Ca at the Hf position in Co2HfSi2 [I4/mmm, no. 139] (substituted fraction x = 1/5) was studied in DFT-HSE06, where its DOS near EF (about ±0.4 eV) equals 0.268 states/eV per atom.